Ta3VNb2Ru2 (Fmmm) / DFT-HSE06 / formation energy per atom -0.34 eV atom⁻¹
tetragonal HgSnAs₂ (I4̄2d) / vdW-DF3-opt2 / formation energy per atom 0.04 eV atom⁻¹
monoclinic LiN₃ (C2/m) / DFT-PBEsol / formation energy per atom -0.23 eV atom⁻¹ [experiment: formation enthalpy = 10.8 kJ/mol (298 K)]
rhombohedral Hf₃Ge₃N₈ (R3̄m) / WC (remark: doubtful: it includes the strain energy of another functional's geometry) / formation energy per atom -0.75 eV atom⁻¹
orthorhombic NbRuIrCo (Pmmm) / DFT-PBEsol / formation energy per atom -0.33 eV atom⁻¹
tetragonal Hf₂TaCN₂ (I4mm) / DFT-PBEsol / formation energy per atom -1.38 eV atom⁻¹
orthorhombic MnFe₃Al₆ (Amm2) / DFT-r2SCAN (remark: doubtful) / formation energy per atom -0.21 eV atom⁻¹
monoclinic ordered Ag₂Si₀.₅Ge₀.₅Te₃ (Cm) / r2SCAN+D3(BJ) (remark: doubtful: it includes the strain energy of another functional's geometry) / formation energy per atom -0.05 eV atom⁻¹
K2CdThTe4 (P2/m) / DFT-r2SCAN / formation energy per atom -1.20 eV atom⁻¹
trigonal Sc₂AuGa₃ (P3m1) / PET-OMat-S (machine-learned potential) / formation energy per atom -0.66 eV atom⁻¹
rhombohedral SrNiAuGa (R3m) / BEEF-vdW / formation energy per atom -0.44 eV atom⁻¹
triclinic YTiBr₂Cl₄ (P1) / rVV10 / formation energy per atom -2.04 eV atom⁻¹
Na2In3Br2Cl3 (Cm) / PET-MAD-S 1.6 (machine-learned potential) / formation energy per atom -1.31 eV atom⁻¹
GaAlO3 (R-3) / r2SCAN+D3(BJ)-ATM / formation energy per atom -2.72 eV atom⁻¹
Ta4CO3 (Pm-3m) / DFT-r2SCAN / formation energy per atom -0.95 eV atom⁻¹
tetragonal Ca₂RuN₂ (I4/mmm) / DFT-r2SCAN / formation energy per atom -0.71 eV atom⁻¹
β-TiIr (Pm3̄m) / AM05 / formation energy per atom -0.74 eV atom⁻¹
trigonal ordered Ga₀.₈₇₅Al₀.₁₂₅S (P3m1) / HSE06+D3(BJ) / formation energy per atom -0.87 eV atom⁻¹
CdSnSeO6 (P312) / RPA@r2SCAN / formation energy per atom -1.21 eV atom⁻¹
MgLaPt2Al2 (P-3m1) / mBEEF / formation energy per atom -1.09 eV atom⁻¹
LaRhIn2 (Cmcm) / rev-vdW-DF2 / formation energy per atom -0.63 eV atom⁻¹
trigonal Pb₂SrS₃ (P3̄m1) / DFT-r2SCAN / formation energy per atom -1.26 eV atom⁻¹
HfWC (P31m) / DFT-HSE06 / formation energy per atom -0.44 eV atom⁻¹
rhombohedral C₅N₄ (R3c) / DFT-r2SCAN (remark: doubtful: it includes the strain energy of another functional's geometry) / formation energy per atom 0.69 eV atom⁻¹
rhombohedral Ag₃TeSe₃Br (R3m) / PET-OMat-S (machine-learned potential) / formation energy per atom -0.18 eV atom⁻¹
orthorhombic MgZnGeO₄ (Imma) / DFT-r2SCAN / formation energy per atom -2.15 eV atom⁻¹
orthorhombic ScW₂B₄ (Immm) / DFT-PBEsol / formation energy per atom -0.70 eV atom⁻¹
rhombohedral ordered Rb₀.₈K₀.₂H (R3̄m) / PET-MAD-S 1.6 (machine-learned potential) / formation energy per atom -0.25 eV atom⁻¹
hexagonal IrCu₂ (P6̄2m) / DFT-HSE06 / formation energy per atom 0.25 eV atom⁻¹
InGa3N4 (Pm) / DFT-r2SCAN / formation energy per atom -0.47 eV atom⁻¹
In3BN2P2 (P3m1) / r2SCAN+D3(BJ) / formation energy per atom -0.05 eV atom⁻¹
monoclinic SrP₄ (P2₁/c) / DFT-PBEsol / formation energy per atom -0.46 eV atom⁻¹